First-principles data

According to HSE06, monoclinic MgZnHg4Se6 (Cm, no. 8) has a heat of formation of -0.58 eV atom⁻¹.
At the rSCAN level, La3AgN3 (P4/mmm) (remark: doubtful: it includes the strain energy of another functional's geometry) shows a heat of formation of -1.26 eV atom⁻¹.
At the PBEsol level, triclinic Cu2CdGeTe4 (P1, no. 1) shows a heat of formation of -0.06 eV atom⁻¹.
According to r2SCAN+rVV10, cubic La2Pd2O7 (Fd-3m, no. 227) has a heat of formation of -2.07 eV atom⁻¹.
According to MS0, trigonal CdGeTeO6 (P-31c, no. 163) (remark: doubtful: it includes the strain energy of another functional's geometry) has a heat of formation of -1.44 eV atom⁻¹.
At the rev-vdW-DF2 level, trigonal Hf2SnS3Se3 (P3m1, no. 156) shows a heat of formation of -1.13 eV atom⁻¹.
At the WC level, monoclinic CsAsH4 (C2, no. 5) (remark: doubtful: it includes the strain energy of another functional's geometry) shows a heat of formation of 0.02 eV atom⁻¹.
At the LDA level, orthorhombic Pt5ZnAl2 (Cmmm, no. 65) (remark: doubtful: it includes the strain energy of another functional's geometry) shows a heat of formation of -0.79 eV atom⁻¹.
At the r2SCAN level, cubic Ni2GaS4 (Fd-3m, no. 227) shows a heat of formation of -0.50 eV atom⁻¹.
According to HSE06, monoclinic Mg2Cd2TeSe3 (Cm, no. 8) has a heat of formation of -1.01 eV atom⁻¹.
At the PET-OMat-S (machine-learned potential) level, Cu2SiSTe2 (I4mm) shows a heat of formation of 0.02 eV atom⁻¹.
At the PET-OMAD-S (machine-learned potential) level, Mg5RhAg (P4/mmm) shows a heat of formation of -0.20 eV atom⁻¹.
According to PBEsol, rhombohedral LiIBr2 (R-3m, no. 166) has a heat of formation of -0.96 eV atom⁻¹.
At the PBEsol level, tetragonal NaYSn2O6 (P4/mmm, no. 123) shows a heat of formation of -2.10 eV atom⁻¹.
According to rev-vdW-DF2, Sb2TeSeS (C2/m) has a heat of formation of -0.27 eV atom⁻¹.
According to r2SCAN+rVV10, Ti2Nb6C4AsP3 (Cm) (remark: doubtful: it includes the strain energy of another functional's geometry) has a heat of formation of -0.98 eV atom⁻¹.
According to MS-B86bl, hexagonal Hf3Co2Ag3 (P-62m, no. 189) has a heat of formation of -0.24 eV atom⁻¹.
According to rev-vdW-DF2, trigonal In3B5N5P3 (P3m1, no. 156) has a heat of formation of 0.29 eV atom⁻¹.
According to HSE06+D3(BJ), TiNb2S2Se4 (P3m1) (remark: doubtful: it includes the strain energy of another functional's geometry) has a heat of formation of -1.08 eV atom⁻¹.
At the r2SCAN level, tetragonal NbCu2Al (P4/mmm, no. 123) shows a heat of formation of -0.14 eV atom⁻¹.
According to rMS-RPBEl, tetragonal Mn2Pt10AsP (I4/mmm, no. 139) (spins ferromagnetic) (remark: doubtful: it includes the strain energy of another functional's geometry) has a heat of formation of -0.44 eV atom⁻¹.
According to TM, hexagonal WSn2Se6 (P-6m2, no. 187) (remark: doubtful: it includes the strain energy of another functional's geometry) has a heat of formation of -0.22 eV atom⁻¹.
According to r2SCAN, Cu3Ag2In (C2) has a heat of formation of 0.05 eV atom⁻¹.
According to PET-OMAD-S (machine-learned potential), rhombohedral IrCu5Al (R3m, no. 160) has a heat of formation of 0.01 eV atom⁻¹.
According to r2SCAN, tetragonal ScZrBi (P4/nmm, no. 129) has a heat of formation of -0.60 eV atom⁻¹.
According to LDA, orthorhombic Cs2AgCl (Cmcm, no. 63) has a heat of formation of -1.12 eV atom⁻¹.
According to SCAN+rVV10, Hf4Se3S (C2) has a heat of formation of -1.36 eV atom⁻¹.
As measured, Na2O (Fm-3m) has a formation enthalpy of -99.45 kcal/mol (291 K). According to LAK, orthorhombic sodium monoxide (Na2O) (Pnma, no. 62) (remark: doubtful: it includes the strain energy of another functional's geometry) has a heat of formation of -1.39 eV atom⁻¹.
At the HSE06 level, orthorhombic BeTl2GeTe4 (Fmm2, no. 42) (remark: doubtful: it includes the strain energy of another functional's geometry) shows a heat of formation of -0.27 eV atom⁻¹.
At the MACE-MPA-0 (machine-learned potential) level, orthorhombic Rh6NiPt (Cmmm, no. 65) shows a heat of formation of 0.00 eV atom⁻¹.
According to OFR2, tetragonal La5Ag4Cd (P4/mmm, no. 123) (remark: doubtful: it includes the strain energy of another functional's geometry) has a heat of formation of -0.26 eV atom⁻¹.
According to PET-OMat-S (machine-learned potential), orthorhombic WCo (Pmma, no. 51) has a heat of formation of 0.05 eV atom⁻¹.